First-principles data

trisilylamine adsorbed on bare Cu2O(111), intact molecule, surface coverage 0.81 nm^-2 by RPBE-D3//r2SCAN+rVV10 (remark: not checked against measurements; partly dissociated, with a bond stretched by over 18%; the surface is metastable, as it has a lower form; at best metastable, as a reacted form is lower in r2SCAN+rVV10) → adsorption energy (negative if bound) -1.80 eV
SiMe3(NEt2) adsorbed on amorphous HfO2 with 6.7 OH per nm², intact molecule, surface coverage 0.84 nm^-2 by HSE06-D3//r2SCAN+rVV10 (remark: not checked against measurements; one small patch, and a learned potential made the glass) → adsorption energy (negative if bound) -1.24 eV
adsorbed CH₄ on unpassivated Ge(100) with a p(2×2) buckled-dimer reconstruction, intact molecule, surface coverage 0.78 nm^-2 by RPA@PBEsol//r2SCAN+rVV10 (remark: this method missed its lab check) → adsorption energy (negative if bound) -0.12 eV
BuPO3H2 adsorbed on bare α-MoO3(010), intact molecule, surface coverage 0.77 nm^-2 by ωB97M-V//r2SCAN+rVV10 (remark: not checked against measurements) → adsorption energy (negative if bound) -0.85 eV
H₂S/Ru(10-10), clean surface, intact molecule, surface coverage 1.09 nm^-2 by vdW-DF2 (remark: the same calculation in r2SCAN+rVV10 missed its lab check; at best metastable, as a reacted form is lower in r2SCAN+rVV10) → adsorption energy (negative if bound) -0.78 eV
adsorbed HI on Si(111):H with every surface Si site bearing one H, intact molecule, surface coverage 0.87 nm^-2 by HSE06-D3//r2SCAN+rVV10 (remark: not checked against measurements) → adsorption energy (negative if bound) -0.23 eV
Hf(OiPr)4 adsorbed on W(110), with half a layer of O in threefold hollows (2×1), intact molecule, surface coverage 0.59 nm^-2 by rev-vdW-DF2 (remark: not checked against measurements; counts from the monomer, though the vapour can be largely dimers) → adsorption energy (negative if bound) -2.49 eV
NH₃ on pristine cubic (bixbyite) In₂O₃(111), intact molecule, surface coverage 0.56 nm^-2 by r2SCAN+rVV10 → adsorption energy (negative if bound) -1.10 eV
atomic H adsorbed on α-cristobalite SiO2(101) with 4.9 OCH3 per nm², θ = 0.61 nm⁻² by RPBE-D3//r2SCAN+rVV10 (remark: not checked against measurements; at best metastable, as a reacted form is lower in r2SCAN+rVV10) → adsorption energy (negative if bound) -0.05 eV, adsorption energy (against half a free H2 molecule) 2.24 eV
TiBr₄ on clean anatase TiO₂(101), intact molecule, surface coverage 0.86 nm^-2 by ωB97M-V//r2SCAN+rVV10 (remark: not checked against measurements) → adsorption energy (negative if bound) -1.77 eV
atomic Cl adsorbed on hydroxylated tetragonal SrTiO3(001), SrO-ended, with 3.3 OH that bridge two Sr and 3.3 lattice OH per nm², θ = 0.83 nm⁻² by r2SCAN+rVV10 (remark: not checked against measurements; the real surface's reconstruction is left out; the surface is metastable, as it has a lower form; a bond of the surface opens) → adsorption energy (negative if bound) -1.86 eV, adsorption energy (against half a free Cl2 molecule) -0.55 eV
Ni(EtCp)2 adsorbed on Al/Ni-terminated NiAl(110) precovered with 12.2 Al per nm², 1.64 nm² cell by r2SCAN+rVV10//rev-vdW-DF2 (remark: the same calculation in rev-vdW-DF2 missed its lab check on clean surfaces) → adsorption energy (negative if bound) -1.37 eV
WCl5 adsorbed on TiN(111), with a full layer of NH in the places of the next N, coverage 1.08 per nm², intact by r2SCAN+rVV10 (remark: not checked against measurements; an idealized termination) → adsorption energy (negative if bound) -1.80 eV
SiCl₄/In₀.₅Ga₀.₅As(110), clean surface, intact molecule, surface coverage 0.69 nm^-2 by RPA+rSE@PBEsol//r2SCAN+rVV10 (remark: not checked against measurements; the alloy is an ordered stand-in; at best metastable, as a reacted form is lower in r2SCAN+rVV10) → adsorption energy (negative if bound) -0.48 eV
SiHF₃/NiSi₂(111) (Si-terminated) by rev-vdW-DF2 (remark: this method missed its lab check) → adsorption energy (negative if bound) -0.20 eV, formation energy (against HF(g), SiH4(g) and H2(g)) -4.11 eV
HF adsorbed on bare InP(110), coverage 0.68 per nm², intact by RPBE-D3//r2SCAN+rVV10 (remark: the same calculation in r2SCAN+rVV10 missed its lab check) → adsorption energy (negative if bound) -0.50 eV
atomic N adsorbed on bare bixbyite Y2O3(111), coverage 0.52 per nm² by HSE06-D3//r2SCAN+rVV10 (remark: not checked against measurements) → adsorption energy (negative if bound) -2.00 eV, adsorption energy (against half a free N2 molecule) 2.91 eV
SiMe3(NMe2) adsorbed on bare MgO(100), intact molecule, surface coverage 0.71 nm^-2 by RPBE-D3//r2SCAN+rVV10 (remark: not checked against measurements) → adsorption energy (negative if bound) -1.15 eV
clean Si₀.₅Ge₀.₅(100)-p(2×2) with buckled dimers and adsorbed SiHCl₃, intact molecule, surface coverage 0.82 nm^-2 by rev-vdW-DF2//r2SCAN+rVV10 (remark: the same calculation in r2SCAN+rVV10 missed its lab check; one random arrangement of the alloy; at best metastable, as a reacted form is lower in r2SCAN+rVV10) → adsorption energy (negative if bound) -0.40 eV
zinc adatom on the (111) surface of iridium by RPBE//rev-vdW-DF2 (remark: the same calculation in rev-vdW-DF2 missed its lab check) → adsorption energy (negative if bound) -1.26 eV, formation energy (against Zn(s)) -0.54 eV
CuCl adsorbed on Al-terminated θ-CuAl2(001) precovered with 4.1 CH3 per nm², 1.46 nm² cell by r2SCAN+rVV10//rev-vdW-DF2 (remark: the same calculation in rev-vdW-DF2 missed its lab check on clean surfaces; the surface itself rearranges; an adsorbed state may be short-lived; it may split as it lands) → adsorption energy (negative if bound) -3.83 eV, change in adsorption energy from the clean surface (positive if weaker) -0.19 eV
SiMe4 adsorbed on amorphous Si3N4 with 4.3 NH2 and 4.3 NH per nm², coverage 0.86 per nm², intact by RPBE-D3//r2SCAN+rVV10 (remark: not checked against measurements; one small patch, and a learned potential made the glass; the surface is metastable, as it has a lower form) → adsorption energy (negative if bound) -0.50 eV
SiMe3Cl adsorbed on hydroxylated hexagonal La2O3(0001), with 10.0 OH per nm², coverage 0.83 per nm², intact by ωB97M-V//r2SCAN+rVV10 (remark: not checked against measurements; one of several forms of this termination; the surface is metastable, as it has a lower form; at best metastable, as a reacted form is lower in r2SCAN+rVV10) → adsorption energy (negative if bound) -0.63 eV
SiMe3Cl adsorbed on bare rutile SnO2(110), intact molecule, surface coverage 0.78 nm^-2 by ωB97M-V//r2SCAN+rVV10 (remark: not checked against measurements; depends on the slab's thickness; at best metastable, as a reacted form is lower in r2SCAN+rVV10) → adsorption energy (negative if bound) -1.40 eV